First-principles data

transition-state theory on ωB97M-V//r2SCAN+rVV10 run on methylated amorphous SiO2 with 2.8 Si-CH3/nm² and 1.4 OH/nm² (model of SiOCH), reaction O-[C5H13O2Si]* + MoO2Cl2 → O-MoO2Cl* + [C5H13O2Si]Cl at a full inhibitor layer of trimethoxy(propyl)silane (bound by Si(nPr)(OMe)3 + H* → SiC5H13O2* + CH4O; 0.7 per nm²), 1.45 nm² cell, gas at 10 Pa (remark: not checked against measurements; one patch of a glass that a learned potential made; the slab may have a lower form; with estimated vibrations) finished: log10(r_net / s⁻¹) per site at 250 °C, competing reactions neglected = -8.4, log10(r_net / s⁻¹) per site at 400 °C, competing reactions neglected = -6.6, log10(r_net / s⁻¹) per site at 550 °C, competing reactions neglected = -5.4
transition-state theory on HSE06-D3(BJ)//r2SCAN+rVV10 run on amorphous Si3N4 film surface with NH2 and NH site densities of 4.3 and 4.3 nm⁻², respectively, reaction C5H9O2* + H2 → tBuCOOH + H* at a full inhibitor layer of pivalic acid (bound by tBuCOOH + NH2* → C5H9O2* + NH3; 3.4 per nm²), 1.16 nm² cell, gas at 10 Pa (remark: r2SCAN+rVV10 missed its lab check on layers' densities and losses; a higher saddle may lie on the way; its edge-sharing tetrahedra may be unusually reactive; one patch of a glass that a learned potential made; the loss may only thin the layer; the slab has a lower form) finished: log10(r_net / s⁻¹) per site at 150 °C, competing reactions neglected = -20.8, log10(r_net / s⁻¹) per site at 250 °C, competing reactions neglected = -16.5, log10(r_net / s⁻¹) per site at 350 °C, competing reactions neglected = -13.5, log10(r_net / s⁻¹) per site at 450 °C, competing reactions neglected = -11.4
transition-state theory on r2SCAN+rVV10 run on amorphous Al2O3 with 7.2 OH per nm², reaction Mo(CO)6 → Mo(CO)5* + CO at a full inhibitor layer of ethanol (bound by EtOH + OH* → C2H5O* + H2O; 5.4 per nm²), 1.11 nm² cell, gas at 10 Pa (remark: not checked against measurements; a higher saddle may lie on the way; a surface atom is drawn up, over an unknown barrier; an unconfirmed saddle; one patch of a glass that a learned potential made; the slab has a lower form; with estimated vibrations) finished: log10(r_net / s⁻¹) per site at 150 °C, competing reactions neglected = -29.0, log10(r_net / s⁻¹) per site at 250 °C, competing reactions neglected = -23.5, log10(r_net / s⁻¹) per site at 350 °C, competing reactions neglected = -19.7
transition-state theory on optB88-vdW//r2SCAN+rVV10 run on clean (110) surface of tungsten, reaction SiMe3(NMe2) → C5H14NSi* + H* (by C-H scission; SiMe3(NMe2) = (dimethylamino)trimethylsilane), 1.13 nm² cell, gas at 10 Pa (remark: r2SCAN+rVV10 missed its lab check on sticking probabilities; assumes that the H is carried off) finished: log10(r_net / s⁻¹) per site at 150 °C, competing reactions neglected = 4.4, log10(r_net / s⁻¹) per site at 250 °C, competing reactions neglected = 4.2, log10(r_net / s⁻¹) per site at 350 °C, competing reactions neglected = 3.4, log10(r_net / s⁻¹) per site at 450 °C, competing reactions neglected = 2.7
transition-state theory on rev-vdW-DF2//r2SCAN+rVV10 run on clean (0001) surface of ruthenium, reaction Ru(dmbd)(CO)3 → C9H9O3Ru* + H* (by C-H scission; Ru(dmbd)(CO)3 = tricarbonyl(2,3-dimethylbutadiene)ruthenium) at a full inhibitor layer of ethanol (bound by EtOH → C2H5O* + ½ H2; 5.7 per nm²), less one molecule per cell,, 1.57 nm² cell, gas at 10 Pa (remark: not checked against measurements; an unconfirmed saddle; assumes that the H is carried off; the inhibitors move aside, over an unknown barrier; with estimated vibrations) finished: log10(r_net / s⁻¹) per site at 150 °C, competing reactions neglected = -17.6, log10(r_net / s⁻¹) per site at 250 °C, competing reactions neglected = -14.8, log10(r_net / s⁻¹) per site at 350 °C, competing reactions neglected = -12.9
transition-state theory on rev-vdW-DF2//r2SCAN+rVV10 run on clean (111) surface of copper, reaction RuO4 → RuO3* + O* at a full inhibitor layer of CF3COOH (bound by CF3COOH → C2O2F3* + ½ H2; 6.1 per nm²), less one molecule per cell,, 1.48 nm² cell, gas at 10 Pa (remark: not checked against measurements; its electronic state is in doubt; the inhibitors move aside, over an unknown barrier; the product can fall back, so it assumes a further step that takes 1 s; with estimated vibrations) finished: log10(r_net / s⁻¹) per site at 150 °C, competing reactions neglected = -7.1, log10(r_net / s⁻¹) per site at 250 °C, competing reactions neglected = -5.6, log10(r_net / s⁻¹) per site at 350 °C, competing reactions neglected = -4.6
transition-state theory on optB88-vdW//r2SCAN+rVV10 run on a-HfO2 slab with 6.7 surface OH per nm², reaction CF3C2H4SH → C3H4F3S* + H* (by S-H scission), 1.19 nm² cell, gas at 10 Pa (remark: r2SCAN+rVV10 missed its lab check on sticking probabilities; one patch of a glass that a learned potential made; the product can fall back, so it assumes a further step that takes 1 s; the product is barely a minimum; with estimated vibrations) finished: log10(r_net / s⁻¹) per site at 150 °C, competing reactions neglected = -2.3, log10(r_net / s⁻¹) per site at 250 °C, competing reactions neglected = -4.6, log10(r_net / s⁻¹) per site at 350 °C, competing reactions neglected = -6.1, log10(r_net / s⁻¹) per site at 450 °C, competing reactions neglected = -7.2
transition-state theory on optB88-vdW//r2SCAN+rVV10 run on pristine (100) surface of TiN, reaction [C4H9O3P]H* + HfCl4 → [C4H9O3P]HfCl3* + HCl at a full inhibitor layer of butylphosphonic acid (bound by BuPO3H2 → PC4H10O3* + ½ H2; 5.6 per nm²), 1.78 nm² cell, gas at 10 Pa (remark: not checked against measurements; from a constrained structure, not a true saddle; its electronic state is in doubt; the final products' energy is unknown; with estimated vibrations) finished: log10(r_net / s⁻¹) per site at 150 °C, competing reactions neglected = -57.1, log10(r_net / s⁻¹) per site at 250 °C, competing reactions neglected = -46.4, log10(r_net / s⁻¹) per site at 350 °C, competing reactions neglected = -39.1